## ErSiS (#156)
r²SCAN results
second-highest principal plasma energy divided by the highest: 1
solar absorptivity of a planar surface: 44 %
visible light transmittance of a film 10 nm thick: 74 %
Q_LSP (−ε′/ε″) at 633 nm: 0.60
optical reflectivity at a wavelength of 633 nm: 41 %
reflectance difference between polarizations at 633 nm: 16 points

## Al10Si2P7 (I-4m2)
r²SCAN results
second-highest principal plasma energy divided by the highest: 1
solar absorptivity of a planar surface: 69 %
visible light transmittance of a film 200 nm thick: 6 %
Q_LSP (−ε′/ε″) at 555 nm: 0.00
optical reflectivity at a wavelength of 555 nm: 31 %
reflectance difference between polarizations at 555 nm: 1 points

## VRuRh3Ir (Amm2)
r²SCAN results
second-highest principal plasma energy divided by the highest: 0.94
solar absorptivity of a planar surface: 24 %
visible light transmittance of a film 10 nm thick: 7 %
Q_LSP (−ε′/ε″) at 633 nm: 0.44
optical reflectivity at a wavelength of 633 nm: 75 %
reflectance difference between polarizations at 633 nm: 1 points

## CaPd2In (#225)
r²SCAN results
second-highest principal plasma energy divided by the highest: 1
solar absorptivity of a planar surface: 29 %
visible light transmittance of a film 10 nm thick: 51 %
Q_LSP (−ε′/ε″) at 633 nm: 1.13
optical reflectivity at a wavelength of 633 nm: 67 %
reflectance difference between polarizations at 633 nm: 0 points

## Ti2N2F (#139)
r²SCAN results
second-highest principal plasma energy divided by the highest: 1
solar absorptivity of a planar surface: 63 %
visible light transmittance of a film 200 nm thick: 3 %
Q_LSP (−ε′/ε″) at 555 nm: 0.00
optical reflectivity at a wavelength of 555 nm: 17 %
reflectance difference between polarizations at 555 nm: 10 points

## Pt2ZnGa2Ge (#62)
r²SCAN results
second-highest principal plasma energy divided by the highest: 0.95
solar absorptivity of a planar surface: 24 %
visible light transmittance of a film 10 nm thick: 47 %
Q_LSP (−ε′/ε″) at 800 nm: 2.45
optical reflectivity at a wavelength of 800 nm: 87 %
reflectance difference between polarizations at 800 nm: 3 points

## SnTaS2 (#194)
r²SCAN+rVV10 results
second-highest principal plasma energy divided by the highest: 1
solar absorptivity of a planar surface: 48 %
visible light transmittance of a film 10 nm thick: 49 %
Q_LSP (−ε′/ε″) at 633 nm: 0.23
optical reflectivity at a wavelength of 633 nm: 51 %
reflectance difference between polarizations at 633 nm: 20 points

## Cu9Al3Sn (P-43m)
r²SCAN results
second-highest principal plasma energy divided by the highest: 1
solar absorptivity of a planar surface: 30 %
visible light transmittance of a film 10 nm thick: 21 %
Q_LSP (−ε′/ε″) at 633 nm: 0.37
optical reflectivity at a wavelength of 633 nm: 61 %
reflectance difference between polarizations at 633 nm: 0 points

## ordered ScTe0.5S0.5 (#160)
r²SCAN results
remark: only rough, in a semimetal
second-highest principal plasma energy divided by the highest: 1

## Y15Bi4Mg5AsSe15 (#166)
r²SCAN+rVV10 results
second-highest principal plasma energy divided by the highest: 1
solar absorptivity of a planar surface: 58 %
visible light transmittance of a film 200 nm thick: 6 %
Q_LSP (−ε′/ε″) at 555 nm: 0.00
optical reflectivity at a wavelength of 555 nm: 12 %
reflectance difference between polarizations at 555 nm: 1 points

## Y2NH2 (P-3m1)
r²SCAN+D4 results
second-highest principal plasma energy divided by the highest: 0.85
solar absorptivity of a planar surface: 67 %

## gamma'-molybdenum monocarbide (#194)
r²SCAN+rVV10 results
second-highest principal plasma energy divided by the highest: 0.81
solar absorptivity of a planar surface: 34 %
visible light transmittance of a film 10 nm thick: 16 %
Q_LSP (−ε′/ε″) at 633 nm: 0.24
optical reflectivity at a wavelength of 633 nm: 63 %
reflectance difference between polarizations at 633 nm: 9 points